First-principles data

Q: What does TM give for Ir3Fe3Pd [Cmcm] (at 9 GPa)?
A: The total magnetic moment per atom is 0.00 μ_B/atom.

Q: What does LDA give for triclinic K2SnHfSe4 [P-1, no. 2] (remark: doubtful: it includes the strain energy of another functional's geometry)?
A: The configurational energy relative to the ordered P2/m structure containing 46% unlike pairs is 124.1 meV per atom.

Task: estimate the HSE06+D3 result for triclinic C4H6O2S2 [P-1, no. 2] (at 1.5 GPa).
Answer: calculated smallest direct gap 3.861 eV

Q: What does BLYP give for orthorhombic TiTaPt2AlCu3 [Pmm2, no. 25] (-3% biaxial strain in the (001) plane, other dimensions held)?
A: The calculated bandgap is 0.00 eV.

Q: What does rev-vdW-DF2 give for rhombohedral Cr3MnSe8 [R-3m, no. 166] (-4.5% biaxial strain in the (0001) plane)?
A: The ε_zz (z normal to the (0001) plane) is 4.666 %.

Task: estimate the evGW0@r2SCAN result for tetragonal In2GeF4 [I4/mmm, no. 139].
Answer: onset energy of strong light absorption (abs. coeff. 10/μm) 3.166 eV, reflectance at 589 nm 19.16 %, index of refraction n for 589 nm light 2.557, k at 589 nm 0.000, index of refraction n for 193 nm light 1.122 and k at 193 nm 1.339

Task: estimate the PBEsol result for rhombohedral V4Mo [R-3m, no. 166].
Answer: lowest zone-center optical phonon frequency (negative if imaginary) 213.4 1/cm

Q: What does PBEsol give for triclinic KAuS2O8 [P-1, no. 2] (remark: doubtful)?
A: The reciprocal of the direction-averaged inverse hole effective mass is 2.800 m_e.

Q: What does r2SCAN give for Rb2MoF6 [P-3m1]?
A: The theoretical density is 4.271 g/cm³, the nearest-neighbor distance averaged over all atoms is 2.176 Å, the lattice parameter a is 6.009 Å, the unit-cell parameter c is 4.735 Å and the Rb-site bond length averaged over the 12 nearest neighbours is 3.006 Å.

Q: What does r2SCAN give for rhombohedral MgY2Ni9 [R3m, no. 160] (-1.5% biaxial strain in the (10-10) plane)?
A: The average DOS within approximately ±0.4 eV of the Fermi level is 0.816 states/eV per atom, the spin polarization P close to the Fermi level is -38.42 % and the maximum site-projected spin moment is 0.407 μ_B.

Task: estimate the r2SCAN result for rhombohedral HfInS2 [R-3m, no. 166].
Answer: volume per atom 24.5 A^3/atom

Q: What does HSE06 give for Cu2CdSiS3Se [Cm]?
A: The calculated bandgap is 2.12 eV.